DFT results

When interstitial molybdenum in monoclinic HfO2 (No. 14) (net magnetization 1 μB (q = +3), 2 μB (q = +2), metastable geometry for q = +3) is calculated with DD-r2SCAN (remark: such values missed their lab check), the relaxation energy in charge state +3, from the equilibrium geometry of charge state +2 is 0.98 eV, the mean number of phonons emitted (Huang–Rhys factor) on relaxing in charge state +3 from the charge +2 geometry is 21, the effective phonon energy ħΩ in charge state +3, along the +3/+2 configuration coordinate is 40 meV, the relaxation energy in charge state +2, from the equilibrium geometry of charge state +3 is 0.99 eV, the mean number of phonons emitted (Huang–Rhys factor) on relaxing in charge state +2 from the charge +3 geometry is 22 and the effective phonon energy ħΩ in charge state +2, along the +3/+2 configuration coordinate is 38 meV.
When the complex formed by arsenic replacing silicon and an oxygen-site vacancy in alpha-quartz SiO2 (No. 154) (net magnetization 1 μB (q = +2), 0 μB (q = +1), metastable geometry for q = +1) is calculated with r²SCAN (remark: it has rearranged away from the named sites; an unsure charge correction; from an extrapolated curve; such values missed their lab check), the relaxation energy in charge state +2, from the equilibrium geometry of charge state +1 is 1.02 eV and the mean number of phonons emitted (Huang–Rhys factor) on relaxing in charge state +2 from the charge +1 geometry is 26.
When palladium replacing silicon in beta-Si3N4 (No. 176) (total spin moment of 3 μB in the -1 charge state and 2 μB in the -2 charge state) is calculated with r²SCAN (remark: the spin is unsure; such values missed their lab check), the relaxation energy in charge state -1, from the equilibrium geometry of charge state -2 is 0.68 eV, the mean number of phonons emitted (Huang–Rhys factor) on relaxing in charge state -1 from the charge -2 geometry is 19, the effective phonon energy ħΩ in charge state -1, along the -1/-2 configuration coordinate is 27 meV, the relaxation energy in charge state -2, from the equilibrium geometry of charge state -1 is 0.66 eV, the mean number of phonons emitted (Huang–Rhys factor) on relaxing in charge state -2 from the charge -1 geometry is 19 and the effective phonon energy ħΩ in charge state -2, along the -1/-2 configuration coordinate is 27 meV.
We ran r²SCAN on interstitial hydrogen in 4H-SiC (total spin moment of 0 μB in the +1 charge state and 1 μB in the 0 charge state) (remark: a lower electronic state was found; one charge is never the lowest (negative U); from an extrapolated curve; such values missed their lab check) and found that its relaxation energy in charge state 0, from the equilibrium geometry of charge state +1 is 1.38 eV.
We ran HISS on sulfur replacing oxygen in ZnGaInO4 (No. 10) (ordered-cation cell, O site, neighbours 2 Ga + 2 Zn, d_avg = 2.03 Å, M = 1 μB (q = +1), M = 0 μB (q = 0), metastable at q = 0) (remark: one charge is never the lowest (negative U); such values missed their lab check) and found that its relaxation energy in charge state +1, from the equilibrium geometry of charge state 0 is 0.79 eV, its mean number of phonons emitted (Huang–Rhys factor) on relaxing in charge state +1 from the charge 0 geometry is 24, its effective phonon energy ħΩ in charge state +1, along the +1/0 configuration coordinate is 26 meV, its relaxation energy in charge state 0, from the equilibrium geometry of charge state +1 is 0.93 eV, its mean number of phonons emitted (Huang–Rhys factor) on relaxing in charge state 0 from the charge +1 geometry is 28 and its effective phonon energy ħΩ in charge state 0, along the +1/0 configuration coordinate is 28 meV.
We ran DD-r2SCAN on the complex formed by scandium replacing gallium and a nitrogen-site vacancy in wurtzite GaN (total spin moment of 1 μB in the +2 charge state and 0 μB in the +1 charge state) (remark: such values missed their lab check) and found that its relaxation energy in charge state +2, from the equilibrium geometry of charge state +1 is 0.80 eV, its mean number of phonons emitted (Huang–Rhys factor) on relaxing in charge state +2 from the charge +1 geometry is 33, its effective phonon energy ħΩ in charge state +2, along the +2/+1 configuration coordinate is 21 meV, its relaxation energy in charge state +1, from the equilibrium geometry of charge state +2 is 0.91 eV, its mean number of phonons emitted (Huang–Rhys factor) on relaxing in charge state +1 from the charge +2 geometry is 34 and its effective phonon energy ħΩ in charge state +1, along the +2/+1 configuration coordinate is 24 meV.
We ran DD-r2SCAN on interstitial Ti in diamond cubic Si (Fd-3m) (net spin 2 μB at charge +2 and 3 μB at charge +1) (remark: this level is far from its measurements; such values missed their lab check) and found that its relaxation energy in charge state +2, from the equilibrium geometry of charge state +1 is 0.06 eV, its mean number of phonons emitted (Huang–Rhys factor) on relaxing in charge state +2 from the charge +1 geometry is 2.2, its effective phonon energy ħΩ in charge state +2, along the +2/+1 configuration coordinate is 27 meV, its relaxation energy in charge state +1, from the equilibrium geometry of charge state +2 is 0.06 eV, its mean number of phonons emitted (Huang–Rhys factor) on relaxing in charge state +1 from the charge +2 geometry is 2.2 and its effective phonon energy ħΩ in charge state +1, along the +2/+1 configuration coordinate is 28 meV.